DFT results

Task: estimate the HSE result for a V_Y-N_O pair in C-type Y₂O₃ (charge -3, spin 1/2, on the Y site with 6 O at a mean 2.28 Å, about C1 symmetry, nucleus: Y with 5 O at 2.12 to 2.40 Å and 1 N at 2.31 Å, 2.31 Å from the atom with the most spin) (remark: the isotropic part lacks core polarization).
Answer: isotropic HFCC of ⁸⁹Y -0.28 MHz and A_dip(⁸⁹Y) (A∥ = A_iso + 2A_dip) -1.75 MHz